DFT results

orthorhombic ZnIrLa3 in Fmmm, #69 by r²SCAN → interband ε_2 at 3 eV 12, interband ε_2 at 5 eV 8.1
Sr2ZrRh4Sb3 in P-4m2 by r²SCAN → interband ε_2 at 0.5 eV 54, interband ε_2 at 0.75 eV 25, interband ε_2 at 1 eV 23, interband ε_2 at 1.25 eV 18, interband ε_2 at 1.5 eV 14, interband ε_2 at 2 eV 11
hexagonal SnAuPdLa in P-6m2, #187 by r²SCAN → interband ε_2 at 0.5 eV 91, interband ε_2 at 0.75 eV 40, interband ε_2 at 1 eV 30, interband ε_2 at 1.25 eV 17, interband ε_2 at 1.5 eV 13, interband ε_2 at 2 eV 12
orthorhombic IrHoSi in Pnma, #62 by r²SCAN → interband ε_2 at 3 eV 12, interband ε_2 at 5 eV 9.1
trigonal AlV8Nb3 in P3m1, #156 by r²SCAN → interband ε_2 at 0.5 eV 125, interband ε_2 at 0.75 eV 73, interband ε_2 at 1 eV 53, interband ε_2 at 1.25 eV 44, interband ε_2 at 1.5 eV 37, interband ε_2 at 2 eV 31
VSi2 in I4/mmm by r²SCAN → interband ε_2 at 0.5 eV 15, interband ε_2 at 0.75 eV 21, interband ε_2 at 1 eV 23, interband ε_2 at 1.25 eV 16, interband ε_2 at 1.5 eV 11, interband ε_2 at 2 eV 8.4
cubic GaFeRu2 in Fm-3m, #225 by r²SCAN → interband ε_2 at 0.5 eV 45, interband ε_2 at 0.75 eV 32, interband ε_2 at 1 eV 29, interband ε_2 at 1.25 eV 32, interband ε_2 at 1.5 eV 38, interband ε_2 at 2 eV 33
rhombohedral Sr3P in R-3m, #166 by r2SCAN+rVV10 → interband ε_2 at 0.5 eV 21, interband ε_2 at 0.75 eV 15, interband ε_2 at 1 eV 11, interband ε_2 at 1.25 eV 7.2, interband ε_2 at 1.5 eV 6.9, interband ε_2 at 2 eV 5.4
orthorhombic Al2Au9Ca3 in Immm, #71 by r²SCAN → interband ε_2 at 0.5 eV 95, interband ε_2 at 0.75 eV 66, interband ε_2 at 1 eV 42, interband ε_2 at 1.25 eV 28, interband ε_2 at 1.5 eV 19, interband ε_2 at 2 eV 14
rhombohedral In3Zn in R-3m, #166 by r²SCAN → interband ε_2 at 0.5 eV 43, interband ε_2 at 0.75 eV 26, interband ε_2 at 1 eV 17, interband ε_2 at 1.25 eV 19, interband ε_2 at 1.5 eV 25, interband ε_2 at 2 eV 31
orthorhombic AuPdZr4 in Cmmm, #65 by r²SCAN → interband ε_2 at 0.5 eV 40, interband ε_2 at 0.75 eV 50, interband ε_2 at 1 eV 35, interband ε_2 at 1.25 eV 28, interband ε_2 at 1.5 eV 30, interband ε_2 at 2 eV 31
orthorhombic GaAu5Ca6 in Immm, #71 by r²SCAN → interband ε_2 at 0.5 eV 94, interband ε_2 at 0.75 eV 39, interband ε_2 at 1 eV 15, interband ε_2 at 1.25 eV 8.3, interband ε_2 at 1.5 eV 5.0, interband ε_2 at 2 eV 3.0